{"formula": "HCN* → CN* + H* on Si-terminated Mo3Si(110) with 17.7 Si/nm² preadsorbed", "case": "1.35 nm² cell", "xc": "rev-vdW-DF2", "remark": "this method missed its lab check on clean surfaces' barriers; the surface itself rearranges; the layer rearranges into a lower form than its reference; the search may have missed a lower arrangement of the layer; the saddle is mainly another motion than the bond's breaking", "reverse activation energy relative to the separately adsorbed products [eV]": 0.97}
{"formula": "reaction Co(Cp)* + H* → Co* + CpH* on Co/Si-terminated CoSi2(110)", "xc": "harmonic transition-state theory on r2SCAN+rVV10//rev-vdW-DF2", "remark": "the same calculation in rev-vdW-DF2 missed its lab check on barriers; the saddle is only one stage's, and another may be higher; DFT didn't follow the whole path", "log10 of the forward reaction rate per site in s⁻¹ at unit coverages and 200 °C": 3.0, "log10 of the forward reaction rate per site in s⁻¹ at unit coverages and 300 °C": 4.9, "log10 of the forward reaction rate per site in s⁻¹ at unit coverages and 400 °C": 6.3, "log10 of the reverse rate constant in s⁻¹ at 300 °C, per site at unit coverages": 0.8}